| formula | functional | remark | valence offset (film less substrate) [eV] | conduction offset (film less substrate) [eV] |
|---|---|---|---|---|
| trigonal HfSe2 (0001)/orthorhombic Sr2SnS4 (010) heterointerface | r2SCAN+rVV10 with HSE06 band edges | - | -0.151 | -2.74 |
| P4/nmm PbBrF(001) on F-43m BeTe(110) | r2SCAN+rVV10 with HSE06 band edges | - | -2.17 | -1.29 |
| rock-salt LiF (100)/orthorhombic Rb2Se3 (010) heterointerface | r2SCAN+rVV10 with HSE06 band edges | - | -5.07 | 5.24 |
| R-3m Th3N4(0001) on I41/amd LuVO4(110) | r2SCAN+rVV10 with HSE06 band edges | - | 3.34 | 1.15 |
| orthorhombic CaCl2 (100)/tetragonal AuI (001) heterointerface | r2SCAN+rVV10 with HSE06 band edges | - | -3.44 | 1.51 |
| trigonal SiO2 (10-10)/wolframite-type NiWO4 (120) heterointerface | r2SCAN+rVV10 with HSE06 band edges | - | -1.23 | 2.74 |
| cubic LiCl (100)/cubic GaAs (100) heterointerface | r2SCAN+rVV10 with HSE06 band edges | - | -3.64 | 2.94 |
| wurtz-stannite Cu2MgSiS4 (010)/rhombohedral MgPSe3 (0001) heterointerface | r2SCAN+rVV10 with HSE06 band edges | - | 1.06 | 1.17 |
| rock-salt KF (100)/cubic MgS (100) heterointerface, lattice match 2 | r2SCAN+rVV10 with HSE06 band edges | - | -4.50 | 0.0613 |
| cubic Na2S (110)/trigonal Cs2PtC2 (10-10) heterointerface | r2SCAN+rVV10 with HSE06 band edges | - | -2.71 | -0.638 |
| cubic NaF (100)/orthorhombic CaSc2O4 (100) heterointerface, lattice match 2 | r2SCAN+rVV10 with HSE06 band edges | - | -3.09 | 0.550 |
| cubic NaBr (100)/tetragonal ZnGa2Te4 (100) heterointerface | r2SCAN+rVV10 with HSE06 band edges | - | -1.18 | 2.62 |
| rhombohedral Al2O3 (01-12)/brownmillerite-type Ca2Al2O5 (010) heterointerface | r2SCAN+rVV10 with HSE06 band edges | - | -0.894 | 2.01 |
| Pm-3m TlBr(110) on R-3m KSmS2(10-14) | r2SCAN+rVV10 with HSE06 band edges | 4f levels left out | 0.0188 | -1.22 |
| C2/m Y2Si2O7(010) on C2/m In2Ge2O7(010), fit 2 | r2SCAN+rVV10 with HSE06 band edges | - | 0.315 | 3.06 |
| cubic AlP (100)/cubic MgSe (100) heterointerface | r2SCAN+rVV10 with HSE06 band edges | - | 0.819 | 0.548 |
| trigonal GeO2 (10-10)/orthorhombic Ta3N5 (001) heterointerface, lattice match 2 | r2SCAN+rVV10 with HSE06 band edges | - | -2.49 | 0.710 |
| rhombohedral YOF (0001)/hexagonal Sr3GaN3 (0001) heterointerface | r2SCAN+rVV10 with HSE06 band edges | - | -3.34 | 1.90 |
| monoclinic HfZrO4 (001) [ferroelectric hafnia (100)]/tetragonal Sr4As2O (001) heterointerface | r2SCAN+rVV10 with HSE06 band edges | - | -3.52 | 0.455 |
| cubic SrO (100)/cubic BaTe (100) heterointerface | r2SCAN+rVV10 with HSE06 band edges | - | -1.18 | 1.55 |
| tetragonal CuGaS2 (110)/rhombohedral RbDyO2 (10-14) heterointerface | r2SCAN+rVV10 with HSE06 band edges | 4f levels left out | 0.899 | -1.95 |
| Fm-3m NaBr(100) on I4/mmm Ca4Bi2O(001) | r2SCAN+rVV10 with HSE06 band edges | - | -4.04 | 0.370 |
| cubic KCl (110)/rhombohedral CsICl2 (01-12) heterointerface, lattice match 2 | r2SCAN+rVV10 with HSE06 band edges | - | -1.08 | 2.30 |
| trigonal SnS2 (0001)/hexagonal BN (0001) heterointerface | r2SCAN+rVV10 with HSE06 band edges | - | -0.601 | -3.83 |